When H1 Hf1 Lu1 O3 in #4 is calculated with DFT-PBE, the density ρ is 9.40 g/cc, the energy relative to the most stable decomposition products is 54 meV/atom and the E<sub>coh</sub> per atom is 6.49 eV atom⁻¹.

We ran DFT-PBE on Co1 Ni2 Te2 in #11 and found that its density ρ is 8.11 g/cc, its E<sub>coh</sub> per atom is 3.99 eV atom⁻¹ and its N(E<sub>F</sub>) is 0.72 per eV per atom.

We ran DFT-PBE on Al1 Ni4 Ti3 in #123 and found that its density ρ is 6.32 g/cc, its E<sub>coh</sub> per atom is 5.25 eV atom⁻¹ and its N(E<sub>F</sub>) is 1.17 per eV per atom.

When indium thioiodide (InSI) in #156 is calculated with rev-vdW-DF2, the density ρ is 4.70 g/cc and the energy relative to the most stable decomposition products is 61 meV/atom. As measured, InSI (tetragonal) has a density of 4.11 g/cm³ (experimental density, not X-ray).

When Al4 Ba1 Ca1 O8 in #44 is calculated with DFT-r2SCAN, the density ρ is 3.73 g/cc, the energy relative to the most stable decomposition products is -10 meV/atom and the E<sub>coh</sub> per atom is 6.28 eV atom⁻¹.

We ran DFT-r2SCAN on C3 Nb7 Zr3 in #123 and found that its density ρ is 7.65 g/cc, its energy relative to the most stable decomposition products is 34 meV/atom, its E<sub>coh</sub> per atom is 6.97 eV atom⁻¹ and its N(E<sub>F</sub>) is 0.83 per eV per atom.

We ran DFT-r2SCAN on P1 Rh1 S1 in #198 and found that its density ρ is 6.06 g/cc and its E<sub>coh</sub> per atom is 4.78 eV atom⁻¹. Experimentally, P1 Rh1 S1 (pyrite type) has a density of 6.14 g/cm³ (298 K, X-ray density).

We ran DFT-r2SCAN on Tl2CdF4 in Pbam and found that its density ρ is 7.58 g/cc, its energy relative to the most stable decomposition products is 18 meV/atom and its E<sub>coh</sub> per atom is 3.36 eV atom⁻¹.

We ran r2SCAN+rVV10 on LiSr2Be2N3 in C2/c and found that its density ρ is 3.75 g/cc, its energy relative to the most stable decomposition products is 52 meV/atom and its E<sub>coh</sub> per atom is 4.45 eV atom⁻¹.

When Nb3 O8 W1 in #1 is calculated with DFT-r2SCAN, the density ρ is 7.06 g/cc, the energy relative to the most stable decomposition products is 59 meV/atom, the E<sub>coh</sub> per atom is 6.76 eV atom⁻¹ and the N(E<sub>F</sub>) is 0.33 per eV per atom.

When pyrite copper disulphide is calculated with r2SCAN+rVV10, the density ρ is 4.44 g/cc, the energy relative to the most stable decomposition products is -20 meV/atom, the E<sub>coh</sub> per atom is 3.64 eV atom⁻¹ and the N(E<sub>F</sub>) is 0.48 per eV per atom. As measured, it has a density of 4.24 g/cm³ (pyrite type).

When Ca8 O12 Pd1 Sn1 in #148 is calculated with DFT-r2SCAN, the density ρ is 4.28 g/cc, the energy relative to the most stable decomposition products is 51 meV/atom and the E<sub>coh</sub> per atom is 5.32 eV atom⁻¹.